{"compound": "amorphous CaMgSi2O6 network", "system": "reaction Si-O + NH3 → Si-NH2 + H-O of one molecule with one Si-O bond, for a representative 1.68 Å bond between the Si under attack (bound to 4 O) and the leaving-group O (bound to 2 Si and 1 Mg, at 96° and 126° to the bond)", "method": "transition-state theory on r2SCAN+rVV10", "remark": "not checked against measurements; a learned potential made the glass; other bonds change too; includes the molecule's move from another atom, where it may react more easily; rough, as the saddle's unstable mode wasn't resolved; no tunnelling or back reaction", "log10 of the pre-exponential factor in s⁻¹ at 25 °C, including the zero-point contribution": 14.8, "log10 of the pre-exponential factor in s⁻¹ at 400 °C, including the zero-point contribution": 13.7, "log10 of the pre-exponential factor in s⁻¹ at 900 °C, including the zero-point contribution": 13.4}
{"compound": "the aqueous equilibrium [Ca(C2O4)(H2O)6] + H2O ⇌ [Ca(C2O4)(OH)(H2O)6]⁻ + H⁺", "system": "ligand, in any protonation state: oxalate", "method": "LC-ωPBE-D3(BJ)/SMD//B3LYP-D4 with no outer waters and a literature proton hydration energy", "remark": "the same calculation in ωB97M-V/SMD missed its lab check; the method's mean absolute error on like measurements is 4.1 log units", "−log₁₀ Ka (T = 25 °C)": 22.5}
{"compound": "a-InGaZnO (In:Ga:Zn = 1:1:2)", "system": "Zn atom (bonded to 4 O; 2.59 Å from the defect) at interstitial H (charge +1; as a hydroxyl; nearest metals Ga at 2.5 Å, Zn at 2.6 Å, Ga at 2.7 Å, In at 2.7 Å and In at 2.8 Å)", "method": "LAK on r2SCAN geometries", "remark": "such values missed their lab check; a learned potential made the glass; includes a lasting rearrangement of the glass", "C_Q(⁶⁷Zn) [MHz]": -24.3}
{"compound": "baddeleyite-type HfO2", "system": "Y–Sn complex (YHf–SnHf), charge 0, spin 1/2, about C1 symmetry, nucleus: Hf with 7 O at 2.00 to 2.32 Å, 2.16 Å from the atom with the most spin", "method": "r2SCAN on HSE06 geometries", "integrated spin magnetization in the atom's Voronoi volume [electrons]": -0.013}
{"compound": "Ta2C", "space_group": "No. 164", "system": "vacancy-mediated Sn diffusion, Ta-site substitutional–vacancy pair, vacancy also on the Ta site", "method": "r2SCAN", "local magnetic moment on Sn in the transition state [Bohr magnetons]": 0, "saddle-point relaxation volume [Å^3]": 0.3, "shortest Sn–C separation in the transition-state geometry [Å]": 2.37, "shortest Sn–Ta separation in the transition-state geometry [Å]": 2.82}
{"compound": "pristine Ru(0001)", "system": "C atom (bonded to 3 H and C; C-C 1.51 Å) of intact adsorbed (3-aminopropyl)triethoxysilane, adsorbed at a surface density of 0.63 × 10¹⁴ per cm²", "method": "r2SCAN on r2SCAN+rVV10 geometries", "ground-state q_Bader(C) [e]": -0.01}
{"compound": "wurtzite GaN", "space_group": "P63mc", "system": "In on Ga's site next to interstitial Ga, charge +3, atom: N with 3 Ga at 1.92 to 1.94 Å and 1 In at 2.10 Å, 2.1 Å from the defect", "method": "r2SCAN ΔSCF", "remark": "such values missed their lab check", "ΔBE(N 1s) vs. defect-free bulk [eV]": 0.80, "initial-state contribution to the N 1s core-level shift relative to the perfect crystal [eV]": 0.88, "final-state contribution to the N 1s core-level shift relative to the perfect crystal [eV]": -0.08}
{"compound": "Al4Sb3As", "space_group": "P-43m", "system": "interstitial Mg, an ordered alloy, with the pure elements as reservoirs", "method": "HSE06", "remark": "a lower state may be missing; not checked against measurements", "midgap formation energy [eV]": 0.84, "most stable charge state with the Fermi level at midgap [e]": 2, "defect formation energy at the valence band maximum (q = +2) [eV]": -0.58}